Calculated properties

4H-SiC in P63mc, hexagonal, C antisite on the Si site adjacent to P at the Si position, 4H polytype, charge 0, spin 1/2, on the quasi-cubic site of Si and the quasi-cubic site of Si, about C1 symmetry, nucleus: C with 1 C at 1.56 Å and 3 Si at 1.89 to 1.95 Å, 1.56 Å from the atom with the most spin
functional: DFT-HSE06
remark: this charge is never the stable one
isotropic ¹³C hyperfine coupling constant: -22.2 MHz
axial component b of the carbon-13 hyperfine tensor (A∥ = a + 2b): 1.08 MHz
atomic spin population (Voronoi partitioning): 0.009 electrons
atomic s spin population ρ_s (PAW sphere): -0.004 electrons
p-orbital spin population in the atom's PAW sphere: -0.011 electrons

C in Fd-3m, Be on C's site next to interstitial H, charge 0, spin 1/2, about Cs symmetry, nucleus: C with 3 C at 1.50 to 1.52 Å and 1 Be at 1.58 Å, 2.74 Å from the atom with the most spin, mean of 2 alike
functional: r2SCAN on HSE06 geometries
remark: probably depends on the cell's size; in a test radical the isotropic part was over 25% off the all-electron value
isotropic ¹³C hyperfine coupling constant: 6.88 MHz
axial component b of the carbon-13 hyperfine tensor (A∥ = a + 2b): 5.65 MHz